(100)-oriented Co1 Ru1 Si2 Ti2 surface (No. 31), film 7.6 angstroms in thickness; r2SCAN; work function Φ 4.43 eV
Hf6 N1 Zr2 (No. 225), W<sub>Hf</sub> defect, sublattice concentration 1/24; r2SCAN+SOC; electronic density of states near the Fermi level (within about 0.4 eV) 1.007 states/eV per atom
(110)-oriented Mo1 V3 surface (No. 225), film 6.4 angstroms in thickness; r2SCAN; specific surface energy 2.79 J/m^2
D88 Zr<sub>5</sub>Si<sub>3</sub>, Cu<sub>Si</sub> defect, sublattice concentration 1/12; LDA (remark: doubtful: it includes the strain energy of another functional's geometry); substitution energy E<sub>sub</sub> 2.38 eV
Nb5Si3 (P63/mcm), Rh substituting for Si, 1 in 12; HSE06; substitution energy E<sub>sub</sub> 1.02 eV
BaMg2PtAu (I4mm); vdW-DF3-opt1; electronic density of states near the Fermi level (within about 0.2 eV) 0.420 states/eV per atom
NaLiZnSe2 (C2/m); HISS; theoretical smallest direct gap 3.195 eV
(010)-oriented Cu1 Ni1 Ru1 surface (No. 44), film 9.0 angstroms in thickness; optB86b-vdW; work function Φ 5.22 eV